DFT results

We ran DFT-HSE06 on SnPb6S7 (R-3, #148) (under uniaxial strain of -2% in the [11-20] direction) and found that its calculated E_g^dir is 0.504 eV.